{"formula": "AgPtSbS3", "sg": "P212121", "xc": "r2SCAN shifted to the HSE06 gap", "calculated blueshift of the absorption onset from the bandgap [eV]": 0.15, "photon energy at which the direct absorption coefficient reaches 10 μm⁻¹ [eV]": 2.22, "optical absorption coefficient for vertical transitions at a wavelength of 589 nm [per μm]": 5.9, "photovoltaic efficiency limit of a 0.5 μm film from direct optical transitions [%]": 25.2}
{"formula": "MgCoFe4O8", "sg": "R3m, No. 160", "xc": "HSE06", "calculated band gap [eV]": 2.08}
{"formula": "LaMg3Ga2", "sg": "C2/m, No. 12", "xc": "r2SCAN", "elastic constant C44 [GPa]": 42.8, "elastic constant C55 [GPa]": 42.9, "elastic constant C66 [GPa]": 50.5, "elastic constant C15 [GPa]": -7.8, "elastic constant C25 [GPa]": 5.1, "elastic constant C35 [GPa]": 4.8}
{"formula": "Y8PSe4S3", "sg": "R-3m, No. 166", "xc": "r2SCAN", "absorption cross section per particle volume (C_abs/V) for a small sphere immersed in water, 400 to 700 nm [μm²/μm³]": 41, "absorption cross section per particle volume (C_abs/V) for a small sphere immersed in water, 700 to 1350 nm [μm²/μm³]": 5.8}
{"formula": "Y2CuSi3", "sg": "Imm2, No. 44", "xc": "r2SCAN", "elastic constant C11 [GPa]": 148, "elastic constant C12 [GPa]": 71.3, "elastic constant C13 [GPa]": 71.0, "elastic constant C22 [GPa]": 189, "elastic constant C23 [GPa]": 50.8, "elastic constant C33 [GPa]": 245}
{"formula": "DyNiIn", "sg": "P-62m, No. 189", "xc": "r2SCAN", "imaginary part of the dielectric constant due to interband transitions at 3 eV": 15, "imaginary part of the dielectric constant due to interband transitions at 5 eV": 6.1}
{"formula": "SrZn3In", "sg": "I4mm", "xc": "r2SCAN", "D(E_F) [per eV per atom]": 0.43}
{"formula": "CaPdSb2", "sg": "Cmcm, No. 63", "xc": "r2SCAN+rVV10", "optical dielectric constant (real part, 633 nm)": -0.95, "ε″(633 nm)": 12}
{"formula": "BiMgGaS4", "sg": "Imma, No. 74", "xc": "r2SCAN", "number of electrons in occupied 6s states per Bi atom": 2.0, "band center ε_6s − E_VBM of occupied Bi states [eV]": -10.04, "number of electrons in occupied 6p states per Bi atom": 2.2, "number of electrons in occupied 4s states per Ga atom": 1.0, "band center ε_4s − E_VBM of occupied Ga states [eV]": -8.24, "number of electrons in occupied 4p states per Ga atom": 1.6}
{"formula": "PdAg2Au4", "sg": "Cmmm, No. 65", "xc": "r2SCAN", "nearest-neighbour spacing d(Ag–Ag) [Å]": 2.80, "nearest-neighbour bond length d(Pd–Au) [Å]": 2.82, "nearest-neighbour spacing d(Au–Au) [Å]": 2.85}
{"formula": "BaEuCu2Te2F2", "sg": "P4mm, No. 99", "xc": "r2SCAN", "mean atomic volume [Å^3/atom]": 21.6}
{"formula": "Y2ZnAl", "sg": "Fm-3m, No. 225", "xc": "r2SCAN", "L* value": 79, "CIELAB red-green coordinate a*": 0.00, "CIELAB b* (+ yellow, − blue)": 1, "C*_ab": 1}